First-principles data

| compound | symmetry | case | method | remark | result | observed |
|---|---|---|---|---|---|---|
| ThCr2Si2-type BaRh2As2 | I4/mmm | +2% uniaxial strain along [001], other dimensions held | r²SCAN | - | computed Eg 0.00 eV | - |
| RuCo₃Ni₃ intermetallic | R3m, #160 | +1.5% biaxial strain in the (0001) plane | PET-OMat-S (machine-learned potential) | - | energy relative to the unstrained structure 6.765 meV/atom; direction-averaged in-plane stress σip (positive for tension) 6.184 GPa | - |
| ruthenium germanide (RuGe₂) | P4/mmm, #123 | on the lattice of RuSi2 | OFR2 | - | D(E) averaged from about 0.2 eV below to about 0.2 eV above EF 0.311 states/eV per atom | - |
| Ca2SF2 | P-3m1 | - | PBEsol | - | formation energy from the elements -3.23 eV/atom | - |
| MnFe₃Co₃ intermetallic | Fmm2, #42 | - | MACE-MPA-0 (machine-learned potential) | without LO-TO splitting | highest Γ-point phonon frequency 263 cm-1 | - |
| potassium sodium cerium chloride (KNaCeCl₆) | Cm, #8 | - | r²SCAN | doubtful: it includes the strain energy of another functional's geometry | formation energy from the elements -2.19 eV/atom | - |
| Mo3WTe8 | Imm2 | +0.75% biaxial strain in the (010) plane | MS2 | - | computed minimum direct energy gap 0.912 eV | - |
| Ta₃Ni intermetallic | Cmmm, #65 | at 8 GPa | PBEsol+SOC | - | mean atomic volume 15.3 Å³ per atom | - |
| La₁₂NiAuIn₄ intermetallic | P6̄2m, #189 | - | PET-OMat-S (machine-learned potential) | - | GH 12.23 GPa; Young's modulus E in the Hill approximation 32.92 GPa; elastic stiffness c11 56.80 GPa; elastic stiffness c12 25.63 GPa; elastic stiffness c13 31.76 GPa; elastic stiffness c33 36.28 GPa | - |
| HfPtS4 | P-3m1 | on the lattice of TiPtS4 | LDA | - | computed Eg 0.32 eV | - |
| Ge | P43212 | - | PBEsol | - | GH 47.24 GPa; Young's modulus E in the Hill approximation 112.3 GPa; elastic stiffness c11 157.2 GPa; elastic stiffness c12 20.07 GPa; elastic stiffness c13 29.33 GPa | Ge (Fd-3m): shear modulus 54.5 GPa (isotropic aggregate from single-crystal elastic data); Ge (cubic, Fd-3m): Young's modulus 130.3 GPa (298 K) |
| MgZnMo2O8 | P2 | +1.5% shear strain between [010] and [001] | HSE06@PBE | - | computed minimum direct energy gap 4.227 eV | - |
| indium zirconium carbide (InZr₃C₂) | P6₃/mmc, #194 | - | PET-OMat-S (machine-learned potential) | - | elastic stiffness c44 72.94 GPa; Hill-averaged Poisson ratio 0.222; polycrystalline longitudinal elastic wave velocity vl 5.976 km s⁻¹; shear sound speed (polycrystalline) 3.571 km s⁻¹; Debye characteristic temperature from elastic data 460.2 K | - |
| Lu₅Se₄S | I4/mmm, #139 | -1% biaxial strain in the (001) plane | PBEsol | doubtful | energy relative to the unstrained structure 2.812 meV/atom | - |
| MnCo | P4/mmm | - | WC | not the ground state | net magnetization 0.42 μB/atom | - |
| In₅Ga₃Se₇S | P3m1, #156 | +2.4% biaxial strain in the (0001) plane | MACE-MPA-0+D3(BJ) (machine-learned potential) | - | energy relative to the unstrained structure 9.065 meV/atom; direction-averaged in-plane stress σip (positive for tension) 2.074 GPa | - |